First-principles data

* tetragonal AgCuAl$_6$ (space group P4/mmm, No. 123): MACE-MPA-0 (machine-learned potential) lowest q = 0 optical phonon frequency ν$_{opt}$ (minus sign if imaginary) 77.56 cm^-1
* monoclinic Sr$_9$Te$_2$Se (space group C2/m, No. 12), cell parameters taken from Ba$_9$Te$_2$Se: r2SCAN lowest q = 0 optical phonon frequency ν$_{opt}$ (minus sign if imaginary) 23.75 cm^-1
* cubic perovskite barium metasilicate (space group Pm-3m, No. 221): PBEsol lowest q = 0 optical phonon frequency ν$_{opt}$ (minus sign if imaginary) 67.68 cm^-1
* cubic ScGa$_3$ (space group Fm-3m, No. 225): WC DOS within ~0.2 eV of E$_F$ 0.686 states/eV per atom, Fermi velocity averaged over the Fermi surface 6.604 10⁵ m/s
* tetragonal Cs$_2$CaMgAs$_2$ (space group P-4m2, No. 115): HSE06 (remark: without LO-TO splitting) maximum zone-center phonon frequency (no LO-TO splitting) 242 cm^-1
* scheelite-type scandium orthovanadate (space group I4$_1$/a, No. 88), (110) plane strained biaxially by +1%: r2SCAN cell parameter along the c axis 10.73 Å, D$_{calc}$ 4.217 g cm⁻³, ⟨d$_{NN}$⟩ 1.802 Å, minimum distance from V to its nearest neighbors 1.718 Å, maximum first-shell V–neighbour separation r$_{max}$ 1.738 Å, lattice strain perpendicular to the (110) planes -1.204 % [measured: unstrained ScVO4 (I41/amd): density 3600 kg/m³]
* tetragonal Ti$_3$Zn$_2$Al (space group P4/mmm, No. 123): AM05 (remark: doubtful: it includes the strain energy of another functional's geometry) ΔH$_f$ -0.3 eV atom⁻¹
* LuCo3B2 (space group P6/mmm): revTPSS DOS within ~0.2 eV of E$_F$ 0.544 states/eV per atom
* trigonal Rh$_2$In$_3$ (space group P-3m1, No. 164), at p = 4 GPa: r2SCAN dilatation ΔV/V -2.844 %
* tetragonal LiSr$_2$AgO$_4$ (space group P4/mmm, No. 123): PBEsol Hill-averaged shear modulus G$_H$ 51.24 GPa, Hill Young's modulus E$_H$ 130.4 GPa, elastic stiffness coefficient c$_{11}$ 237.0 GPa, elastic stiffness coefficient c$_{12}$ 50.72 GPa, elastic stiffness coefficient c$_{13}$ 33.17 GPa
* SnPb3S2Se2 (space group Cm): PBEsol Hill-averaged shear modulus G$_H$ 30.82 GPa, Hill Young's modulus E$_H$ 77.96 GPa, frequency of the highest optical mode at Γ in the computed cell 201.7 cm^-1, mixing enthalpy with respect to C2/m Pb$_2$SSe and C2/m Sn$_2$SSe 3.061 meV per atom, Poisson's ratio (Hill) 0.265, longitudinal acoustic velocity (polycrystalline average) 3.575 km s⁻¹
* tetragonal TaPd (space group P4/nmm, No. 129), under uniaxial strain of -0.8% in the [100] direction: r2SCAN DOS within ~0.2 eV of E$_F$ 0.506 states/eV per atom, Fermi velocity averaged over the Fermi surface 4.770 10⁵ m/s, E$_{strained}$ − E$_{unstrained}$ 0.351 meV per atom, uniaxial stress (tension positive) -0.847 GPa
* gamma-CsPbI3 (space group Pnma), +1% biaxial strain in the (001) plane, other dimensions held: HSE06 (remark: without LO-TO splitting) maximum zone-center phonon frequency (no LO-TO splitting) 113 cm^-1
* cubic CaMgLa$_2$ (space group Fm-3m, No. 225): optB88-vdW DOS within ~0.2 eV of E$_F$ 0.952 states/eV per atom, Fermi velocity averaged over the Fermi surface 3.594 10⁵ m/s
* 4H-SiC (space group P63mc), -3.6% biaxial strain in the (0001) plane: EDIP (force field) E$_{strained}$ − E$_{unstrained}$ 45.11 meV per atom, mean in-plane stress (negative in compression) -20.24 GPa
* monoclinic CaCd$_2$C$_3$N$_6$ (space group C2/m, No. 12): PBEsol (remark: doubtful: it relaxed to a cell whose proportions differ from the given one's by over 8%) mean atomic volume 13 A^3/atom